DFT results

tetragonal Y5IrZn4 (space group No. 123), (110) surface plane, 7.4 Å slab by r2SCAN meta-GGA => workfunction 3.59 eV
MgNi2AuN (space group P4/mmm), As substituting for N, 25% As by r2SCAN+rVV10 => D(E) averaged from about 0.4 eV below to about 0.4 eV above EF 0.497 states/eV per atom
Ti2Ni2Al (space group P4/mbm), (100) surface, 6.7 Å film by MS-B86bl (remark: doubtful: it includes the strain energy of another functional's geometry) => surface energy 2.43 J/m^2
tetragonal Sc4PdAg3 (space group No. 123), Ag_Sc× (8-fold site), 32 atoms/cell by r2SCAN meta-GGA => D(E) averaged from about 0.4 eV below to about 0.4 eV above EF 0.771 states/eV per atom
monoclinic PtNi2 (space group No. 12), (100) surface plane, 15.4 Å slab by N12 => D(E) averaged from about 0.2 eV below to about 0.2 eV above EF 1.624 states/eV per atom, spin polarization ratio near the Fermi energy -64.21 %, maximum spin magnetic moment on a single atom 0.754 μ_B
orthorhombic NaPd3Ge2 (space group No. 74), Ag_Pd (site 2 of 2), 1/18 substitution by r2SCAN meta-GGA => D(E) averaged from about 0.4 eV below to about 0.4 eV above EF 0.216 states/eV per atom
trigonal ScGa2Al3N6 (space group No. 156), P_N (site 4 of 6), 1/18 substitution by r2SCAN+rVV10 => calculated widest gap in the density of states around EF 2.833 eV, calculated HOMO-LUMO gap 2.833 eV
cubic MgRh2 (space group No. 227), Pb_Mg, 12.5% Pb doping by PBEsol+DMFT => largest long-lived d-shell local moment in the paramagnetic state 0.126 μ_B, largest instantaneous d-shell magnetic moment 1.200 μ_B
tetragonal Zn5SSe2Te2 (space group No. 119) by r2SCAN+D4 => formation enthalpy -0.73 eV atom⁻¹
tetragonal WPd2Ag (space group No. 123), Au_Ag, 25% Au doping by DFT (PBEsol) => D(E) averaged from about 0.4 eV below to about 0.4 eV above EF 0.558 states/eV per atom
cubic NbW2Mo (space group No. 225), Ta_Nb, 6.25% Ta doping by HSE06 hybrid DFT => D(E) averaged from about 0.4 eV below to about 0.4 eV above EF 0.401 states/eV per atom
tetragonal PdNiGe (space group No. 129), Fe_Ni, 25% Fe doping by HSE06 hybrid DFT => D(E) averaged from about 0.4 eV below to about 0.4 eV above EF 0.220 states/eV per atom, spin polarization ratio near the Fermi energy -32.01 %, total magnetic moment per cell 2.048 μ_B, maximum spin magnetic moment on a single atom 2.697 μ_B
orthorhombic HfFeIn5 (space group No. 47), V_Hf×, 28 atoms/cell by optPBE-vdW => D(E) averaged from about 0.4 eV below to about 0.4 eV above EF 0.533 states/eV per atom, total magnetic moment per cell 0.000 μ_B, maximum spin magnetic moment on a single atom 1.888 μ_B
rhombohedral Pb4SnSeTe4 (space group No. 166) by DFT (PBEsol) (remark: without LO-TO splitting) => highest Γ-point phonon frequency 134 cm-1
tetragonal Ta3Mo2 (space group No. 139), Pb_Mo, 1/10 substitution by PET-OMat-S (machine-learned potential) => energy of substitution 1.90 eV
rhombohedral SrNiSi2 (space group No. 166) by r2SCAN+SOC => D(E) averaged from about 0.4 eV below to about 0.4 eV above EF 0.334 states/eV per atom
trigonal Ba3FeSn2O9 (space group No. 164) by SOGGA => D(E) averaged from about 0.4 eV below to about 0.4 eV above EF 0.145 states/eV per atom, spin polarization ratio near the Fermi energy 34.07 %, maximum spin magnetic moment on a single atom 3.204 μ_B
hexagonal Ti4SnBiN2 (space group No. 187), V_Bi×, 32 atoms/cell by BLYP => D(E) averaged from about 0.4 eV below to about 0.4 eV above EF 0.665 states/eV per atom
orthorhombic Pb3SnS2Se2 (space group No. 25), P_Se (next to 6 Pb), 1/8 substitution by HSE06 hybrid DFT (remark: doubtful: it includes the strain energy of another functional's geometry) => energy of substitution 2.07 eV
tetragonal Zr2PtNi2 (space group No. 127), Au_Pt, 1/6 substitution by HSE06 hybrid DFT => D(E) averaged from about 0.4 eV below to about 0.4 eV above EF 0.451 states/eV per atom
MgPt6Sn (space group P4/mmm), neutral Mg vacancy, 32-atom cell by DFT (PBEsol) => D(E) averaged from about 0.4 eV below to about 0.4 eV above EF 0.672 states/eV per atom
trigonal Ga3B15P16O2 (space group No. 143), two solute atoms far from each other by DFT-LDA (remark: doubtful: it includes the strain energy of another functional's geometry) => pair interaction energy E_int (negative values indicate attraction) -0.850 eV
tetragonal TiPd3Zn2 (space group No. 123), V_Pd× (next to 4 Pd and 8 Zn), 24 atoms/cell by r2SCAN meta-GGA => D(E) averaged from about 0.4 eV below to about 0.4 eV above EF 0.450 states/eV per atom, spin polarization ratio near the Fermi energy 17.75 %, total magnetic moment per cell 3.04 μ_B, maximum spin magnetic moment on a single atom 0.666 μ_B
tetragonal PtNi3CuAl3 (space group No. 99), Pd_Pt, 1/4 substitution by DFT (PBEsol) => D(E) averaged from about 0.4 eV below to about 0.4 eV above EF 0.426 states/eV per atom